Crystal, Symmetry, System, Theory, Remark, Result
Cu7In, "Fm-3m, #225", -, HSE06, -, V/N 13.2 Å³ per atom
MgV2Se4, Fd-3m, -, mBEEF, doubtful: it includes the strain energy of another functional's geometry, E_form -0.98 eV/atom
Ti3Si5Ge, C2, -, PBEsol, -, average DOS within approximately ±0.2 eV of the Fermi level 0.420 states/eV per atom
alpha-MoO3, -, +1.6% isotropic strain within the (010) plane, r²SCAN+rVV10, -, longest O bond length in the first coordination shell 1.941 Å; strain along the (010) plane normal -0.492 %